First-principles data

Q: What does optB88-vdW//r2SCAN+rVV10 give for the reaction [C8H17S]* + Ru(tmm)(CO)3 → [C8H17S]Ru(tmm)(CO)2* + CO (Ru(tmm)(CO)3 = tricarbonyl(trimethylenemethane)ruthenium) at a full inhibitor layer of 1-octanethiol (bound by OctSH → C8H17S* + ½ H2; 5.6 per nm²) on bare TiN(100) (1.78 nm² cell) (remark: not checked against measurements; a structure isn't fully relaxed; from a constrained structure, not a true saddle)?
A: The transition-state energy (relative to the separated reactants) is 11.53 eV and the activation barrier (from the adsorbed state) is 11.95 eV.

Task: estimate the r2SCAN+rVV10 result for Hf(NO3)4 adsorbed on a full inhibitor layer of acetic acid (bound by AcOH + OH* → C2H3O2* + H2O; 6.7 per nm²) on amorphous HfO₂ with 6.7 OH per 100 Å² of surface (slab cell with a surface area of 1.19 nm²) (remark: not checked against measurements; one patch of a glass that a learned potential made).
Answer: molecular adsorption energy (negative if bound) -1.76 eV